rev-vdW-DF2 run on H-passivated 4H-SiC(0001) with one H per top-layer Si atom, band of the antisymmetric deformation of CH3 bonded to N (mixed with the umbrella of CH3 bonded to N; 12 modes per cell) at the reacting site after the step Si-H* + Hf(NMe2)4 → Si-Hf(NMe2)3* + HNMe2, supercell cross-section 1.0 nm² (remark: the product may have lower forms) finished: ω_harm (intensity-weighted mean) = 1432 cm-1
RPBE ΔSCF on r2SCAN+rVV10 geometries run on bare CoSi2(111), ending in a Si-Co-Si trilayer, Mo atom (bonded to O and 4 Cl, and to Si and Co of the surface) of intact adsorbed MoOCl4, coverage 0.91 per nm² (remark: its lab check passed, but had no case like this; partly dissociated, with a bond stretched by over 18%; its calibration, in a metal, may not carry over; at best metastable, as a reacted form is lower; about the mean of a spin-split line; less sure for a transition metal in a compound) finished: BE(Mo 3d5/2) relative to the Fermi edge with single-line experimental calibration = 228.39 eV
r2SCAN+rVV10 run on O/Ru(0001) at θ = 1/4 ML, hcp hollow sites, (2×2), band of the rock of CH3 bonded to Al and Ru (the higher in wavenumber of 2 such; one mode per cell) at the reacting site after the step AlMe3 → AlMe2* + Me*, supercell cross-section 1.0 nm² (remark: the product may have lower forms) finished: weight of the assigned motion in the band = 66 %
harmonic transition-state theory on r2SCAN+rVV10//rev-vdW-DF2 run on (CH3)2NNH2(a) → N(CH3)2(a) + NH2(a) on chlorine-precovered iridium (111) at 7.8 Cl nm⁻², cell cross-section 1.03 nm^2 (remark: the same calculation in rev-vdW-DF2 missed its lab check on clean surfaces' barriers; the barrier may be too high, as the path starts above the reactants' lowest state; the saddle has no imaginary mode on a rigid slab; the layer rearranges into a higher form than its reference, and a lower one may exist; the search may have missed a lower arrangement of the layer; may be too fast, as any rise to the separated fragments isn't counted) finished: decadic logarithm of the forward rate coefficient in s⁻¹ at 200 °C = -3.6, decadic logarithm of the forward rate coefficient in s⁻¹ at 300 °C = -0.6, decadic logarithm of the forward rate coefficient in s⁻¹ at 400 °C = 1.6
HSE06//r2SCAN+rVV10 run on lone Ag adatom on bare anatase TiO2(101) (remark: the same calculation in r2SCAN+rVV10 missed its lab check on barriers; the program warned about an electronic state) finished: activation energy for adatom hopping along the easiest direction = 0.319 eV
ωB97M-V/SMD//B3LYP-D4 run on Si–N bond cleavage in SiF3-N(CH3)2 (a cluster model of SiCN) by H3PO4 in aqueous solution, extra explicit waters: 3, etchant: 1 M, mechanism: associative (remark: this method missed its lab check) finished: free energy of the pre-reaction complex with respect to the isolated reactants at 25 °C = 29.3 kJ/mol, G_rel of the 1st TS (Si–O formation with 4-fold H transfer, 25 °C, separated reactants as reference) = 35.9 kJ/mol, G(first intermediate, adduct) − G(separated reactants) at 25 °C = -52.1 kJ/mol, G(TS2) − ΣG(isolated reactants) for the Si–O bond-forming step at 25 °C = -29.5 kJ/mol, G(INT2, adduct) − G(separated reactants) at 25 °C = -65.1 kJ/mol, relative Gibbs energy of intermediate 3 (adduct, 25 °C, separated reactants = 0) = -59.8 kJ/mol
TASK run on carbon interstitial near the heterointerface of an amorphous SiO2 film on amorphous InGaZnO4, on the amorphous InGaZnO4 side of interface 2 at 1.4 Å, 1 Ga + 2 O neighbours in the +2 state and 2 O + 1 Zn in the 0 state (remark: one site in one model; shallow levels aren't counted; includes a wider rearrangement of the stack; the defect moves or rebonds away from this site) finished: stable charge state at the VBM of amorphous InGaZnO4 = 2 e, stable charge state at the CBM of amorphous InGaZnO4 = 0.00 e
PBEsol on HSE06 geometries run on Si4O5N2 on Si(001), interstitial H (charge 0; spin moment 1 μB; at the interface; nearest its centre are H at 0.0 Å, Si at 1.5 Å and O at 2.4 Å) in a stack (remark: atoms' shifts narrowly missed their lab check; one small model of the interface; atoms move off their sites) finished: initial-state shift in the 2p binding energy of one silicon atom caused by the defect centered 3.0 Å away = 0.39 eV, initial-state shift in the 1s binding energy of one oxygen atom caused by the defect centered 3.0 Å away = 0.02 eV, initial-state shift in the 2p binding energy of one silicon atom caused by the defect centered 3.1 Å away = 0.03 eV, initial-state ΔBE(Si 2p) due to the defect (single atom, lower ΔBE of 2 site types 3.2 Å from defect center) = -0.26 eV, defect-induced Si 2p BE shift without final-state effects (one atom 3.2 Å from the defect center, higher signed value of the 2 site types there) = 0.11 eV, initial-state contribution to the defect-induced O 1s binding-energy shift ΔE_B, averaged over 2 atoms at a distance of 3.2 Å from the defect center = -0.01 eV
DD-PBE0 + transition-state theory with r2SCAN prefactors run on H interstitial in an amorphous Ga-Zn mixed oxide (Ga:Zn = 5:1 by moles of metal), sample #2, 174 atoms (remark: a learned potential made the glass; the activation energy is too high, to judge by measurements) finished: activation energy of diffusion for the defect in the +1 charge state, 100–400 °C = 0.78 eV
rev-vdW-DF2//r2SCAN+rVV10 run on unpassivated clean InSb(110) surface, neutral C atom on Sb's site, periodic surface cell, 1.80 nm² (remark: r2SCAN+rVV10 missed its lab check) finished: ΔE_seg from layer 6 to the surface layer, negative when the atom prefers the surface layer = 0.54 eV, subsurface segregation energy from layer 6 to layer 2, negative if favored = -0.07 eV, total-energy difference E_3rd layer − E_6th layer = 0.12 eV, fourth-layer segregation energy, referenced to the sixth layer, negative if favourable = -0.03 eV
HSE06 on r2SCAN geometries run on amorphous ternary oxide containing indium and zinc in a mole ratio of 5 to 1, O atom (bonded to 3 In; 3.66 Å from the defect) at an O vacancy holding two H (charge +2; as one H on metal and a hydroxyl; the missing O was bonded to 3 In; nearest metals In at 2.0 Å, In at 2.1 Å, In at 2.3 Å, Zn at 3.4 Å and In at 3.6 Å) (remark: such values missed their lab check; a learned potential made the glass) finished: ¹⁷O QCC (C_Q) = 5.11 MHz
r2SCAN+rVV10 run on a shorted capacitor of tetragonal (P4mm) KNbO3 (001) between Au(001) electrodes, 16 cation planes thick, ending in NbO2 below and KO above, fcc Au strained to fit the film, abrupt single-domain model, polarized toward the top interface, reached by spontaneous reversal from the opposite polarity, at the interface that the polarization points away from (remark: not checked against measurements) finished: N_contacts/A for Nb(film)–Au(electrode) = 6.3 per nm², minimum Nb(film)–Au(electrode) interatomic distance d_min = 3.01 Å, mean contact distance d(Nb_film–Au_electrode) = 3.01 Å
RPBE-D3//r2SCAN+rVV10 run on NF3 adsorbed on Si(111), with one Cl on each top Si atom, coverage 0.87 per nm², intact (remark: not checked against measurements) finished: electronic adsorption energy ΔE_ads, exothermic negative = -0.07 eV
transition-state theory with Eckart tunneling on PBE0-D3(BJ)//ωB97X-D3(BJ) run on gas-phase oxidative addition WCp2 + GeH4 → WH(GeH3)Cp2 (remark: the same calculation in ωB97M-V missed its lab check on rates; spin-contaminated; needs a change of spin, so may be far slower; another path, which needs no crossing of spins, may set the rate; may be far slower at low pressure; strong spin-orbit coupling is left out) finished: log10 of the singlet-channel high-pressure limiting rate coefficient in cm³ molecule⁻¹ s⁻¹ at 100 °C = -15.8, log10 of the singlet-channel high-pressure limiting rate coefficient in cm³ molecule⁻¹ s⁻¹ at 200 °C = -15.1, log10 of the singlet-channel high-pressure limiting rate coefficient in cm³ molecule⁻¹ s⁻¹ at 300 °C = -14.6, log10 of the singlet-channel high-pressure limiting rate coefficient in cm³ molecule⁻¹ s⁻¹ at 400 °C = -14.3
r2SCAN+rVV10 run on α-cristobalite SiO2(101) with 4.9 single silanols per nm², band of the Hf-O stretch of OH bonded to Hf (one mode per cell) at the reacting site after the step Hf-O-H* + ZnEt2 → Hf-O-ZnEt* + C2H6 (earlier: HfCl4 binds at O-H and loses Cl as HCl, then H2O replaces the grafted group's Cl with OH, releasing HCl (three times)), 1.6 nm² cell (remark: not checked against measurements; the product may have lower forms; less sure, as it couples to atoms that were held) finished: IR band intensity per simulation cell (electric field along the surface normal) = 0.2 km/mol
r2SCAN + T-matrix run on β-gallium oxide, point defect Zn_{i}, charge state +2 (remark: not checked against measurements; the defect's scattering is probably a little low; a charged defect's resonance can depend on the cell's size) finished: lowest frequency of resonant phonon scattering, identified from phase shifts, sharp or broad = 2.5 THz
HSE run on monoclinic hafnium oxide in P21/c, monoclinic, (C_{O}–Ti_{Hf}) defect complex, charge +1, spin 1/2, on the O site with 3 Hf at a mean 2.08 Å, about C1 symmetry, nucleus: O with 3 Hf at 2.03 to 2.13 Å, 2.82 Å from the atom with the most spin (remark: this charge is never the stable one) finished: ¹⁷O principal hyperfine coupling constant (smallest in magnitude) = -12.6 MHz, ¹⁷O A-tensor eigenvalue of intermediate magnitude = -12.7 MHz, ¹⁷O A-tensor eigenvalue of largest magnitude = -26.8 MHz, A_iso^core(¹⁷O) = 3.55 MHz
r2SCAN+rVV10 run on amorphous-phase GeSe2, reaction Ge-Se + H2S → Ge-SH + H-Se of one molecule with one Ge-Se bond, for one 2.36 Å bond taken as typical, leaving Se linking 2 Ge at 102°, attacked Ge 4-fold coordinated by Se, before uptake of the gas molecule (remark: a learned potential made the glass) finished: Bader charge on Ge at the site of attack = 0.96 e, Bader charge on the leaving Se atom = -0.49 e
collision-limit rate theory on CCSD(T)//ωB97X-D3(BJ) run on the gas-phase protolysis HfF4 + HN(CH3)2 → Hf(N(CH3)2)F3 + HF (remark: the same calculation in ωB97M-V missed its lab check on rates; no saddle was found, and the real rate may be far lower; the pair may be trapped as a complex; a second search found a slower path, over a saddle) finished: log10 of an upper limit on the rate constant (cm³ molecule⁻¹ s⁻¹) at 100 °C in the high-pressure limit = -22.9, log10 of an upper limit on the rate constant (cm³ molecule⁻¹ s⁻¹) at 200 °C in the high-pressure limit = -20.1, log10 of an upper limit on the rate constant (cm³ molecule⁻¹ s⁻¹) at 300 °C in the high-pressure limit = -18.2, log10 of an upper limit on the rate constant (cm³ molecule⁻¹ s⁻¹) at 400 °C in the high-pressure limit = -16.9
HSE06 ΔSCF on r2SCAN+rVV10 geometries run on hydroxylated rutile SnO2(110) with terminal OH groups at 4.7 per nm² and bridging OH groups at 4.7 per nm², Cl atom (in Cl3Ti; bonded to Ti; accepting 2 H bonds from O) of the adsorbed product of the step O-H* + TiCl4 → O-TiCl3* + HCl, coverage 0.78 × 10¹⁴ cm⁻² (remark: its lab check passed, but had no case like this; the product may have lower forms) finished: Cl 2p3/2 binding energy (referenced to the vacuum level of the adsorbate-free surface, calibrated to one measured line) = 203.80 eV
RPBE on r2SCAN geometries run on IrAl in Pm-3m, cubic, ruthenium diffusion via vacancies, substitutional on the Ir site, paired with V_Ir (remark: not checked against measurements) finished: impurity–vacancy binding energy (positive if attractive) = -0.06 eV
r2SCAN on HSE06 geometries run on wurtzite aluminum nitride, (N_{i}–N_{i}) defect complex, q = +1, S = 1/2, approximately C1 symmetry finished: integrated spin density summed over all Al sites = 0.07 electrons, integrated spin density summed over all N sites = 0.93 electrons
r2SCAN ΔSCF on r2SCAN+rVV10 geometries run on Ge(100)-(2×1) with every dimer capped by one OH and one H, the OH groups aligned on one side of the row, O atom (in O2; bonded to O, and to Ge of the surface; one of 2 alike) of reacted O3 (split into O (on Ge) and O2 (on Ge)), coverage 0.78 × 10¹⁴ cm⁻² (remark: not checked against measurements; other products may be lower; less sure, as electrons probably drifted into a level that the hole pulls down) finished: O 1s core-level shift with respect to O bound to another O in gaseous O3 = -5.59 eV, final-state effect on the oxygen 1s core-level shift from oxygen bonded to another O atom in an isolated O3 molecule = -3.64 eV
r²SCAN run on FeAl in Pm-3m, in shear on (110) along [001], other stresses relaxed (remark: a lower, probably false magnetic state was set aside; run without spin, though a magnetic state lies lower at the highest stress; past the first instability in r2SCAN) finished: shortest Fe–Al bond length at peak stress among bonds present in the unstrained crystal = 2.32 Å, largest separation of initially neighbouring iron and aluminum atoms at the highest stress reached = 2.91 Å, minimum Fe–Fe distance at maximum stress among atoms that are neighbors in the unstrained crystal = 2.76 Å, maximum Fe-Fe distance at maximum stress among pairs that are neighbors at zero strain = 3.00 Å, minimum Al–Al distance at maximum stress among atoms that are neighbors in the unstrained crystal = 2.76 Å, maximum Al-Al distance at maximum stress among pairs that are neighbors at zero strain = 3.00 Å
r2SCAN+rVV10 run on hydroxylated wurtzite ZnO(0001), with 5.6 bridging OH per nm², surface O atom (bonded to H and Zn, and to Si of the adsorbate; donating an H bond to O; 0.6 Å above the adsorbate-free surface's top heavy atom) beside intact adsorbed SiH2I2, coverage 0.92 per nm² (remark: the slab has an unscreened polarization field; at best metastable, as a reacted form is lower; a bond of the surface opens) finished: d_O-H = 1.01 Å, d_O-Zn = 2.04 Å, length of the O-Si bond to the adsorbed species = 1.73 Å, H···A contact length of the donated hydrogen bond (A = O) = 1.58 Å
rev-vdW-DF2 run on CH2CHCHC on Co(0001) (remark: this method missed its lab check) finished: formation energy (reference species: CH4(g), H2(g)) = 3.78 eV
r2SCAN on HSE06 geometries run on corundum (alumina), (Zn_{Al}–Va_{Al}) defect complex, charge -2, spin 1, about C1 symmetry, nucleus: O with 3 Al at 1.87 to 1.93 Å, with the most spin finished: ¹⁷O quadrupole coupling constant = -11.1 MHz, Voronoi atomic spin population ρ = 0.690 electrons
r²SCAN run on amorphous In-Ga-Zn oxide (In:Ga:Zn = 1:2:1), O atom (bonded to 1 In, 2 Ga and 1 Zn; 3.19 Å from the defect) at an O vacancy with one H 3.9 Å away (charge -1; as H on metal; the missing O was bonded to 1 In, 2 Ga and 1 Zn; the metals nearest to the vacant site are Ga at 1.8 Å, In at 2.0 Å, In at 2.2 Å, Zn at 2.5 Å and In at 3.2 Å) (remark: not checked against measurements; a learned potential made the glass; the structure isn't a minimum in HSE06; metals trap two of the electrons, and in HSE06 such forms are almost never as stable as charge +1; without the cell's charged background, about 0.2 eV higher per unit of positive charge; with the core hole its sign may differ) finished: initial-state ΔBE(O 1s) vs. the O mean in the defect-free film = 0.26 eV, initial-state chemical shift of the O 1s XPS binding energy from the same atom's defect-free value = 0.04 eV
r²SCAN run on Co_Ni substitution at the CSL Σ9 (221)[1-10] symmetric tilt boundary in NiAl (CsCl structure), ground-state solute position, one solute per 0.74 nm² of boundary finished: closest Co-Al separation at the solute atom = 2.41 Å, closest Co-Ni separation at the solute atom = 2.64 Å, q_Bader of the Co solute = -2.11 e, μ_Hirshfeld(Co solute) = 0.57 μB, Voronoi volume of the Co solute = 11.9 Å3
LAK on r2SCAN geometries run on amorphous ternary oxide containing indium and gallium in a mole ratio of 1 to 2, O atom (bonded to 3 Ga at 1.84 to 1.92 Å), pristine structure from quench run 3 (remark: such values missed their lab check; a learned potential made the glass) finished: ¹⁷O QCC (C_Q) = 6.68 MHz
transition-state theory on RPBE with r2SCAN+rVV10's prefactor run on one adsorbed Al atom at a B-type step (triangular microfacet) of Al(111) with an alternating Al–Mg step edge (remark: the same calculation in r2SCAN+rVV10 missed its lab check on barriers; the added element's arrangement is assumed) finished: Γ_edge per path for hops along the step foot at 25 °C = 60000 s⁻¹, Γ_edge per path for hops along the step foot at 100 °C = 2.2e+06 s⁻¹, Γ_edge per path for hops along the step foot at 250 °C = 1.4e+08 s⁻¹, Γ_edge per path for hops along the step foot at 400 °C = 1.4e+09 s⁻¹
RPBE on r2SCAN geometries run on GaAs(100)-(2×2), ending in As dimers with one H each, recoil ejection of H from the surface, primary knock-on atom H in the topmost position, 1 H–As bond to the slab, directed along the normal toward vacuum, 1.28 nm² cell, 0 K (remark: not checked against measurements) finished: unrelaxed removal energy of neutral H (all atoms fixed) = 2.91 eV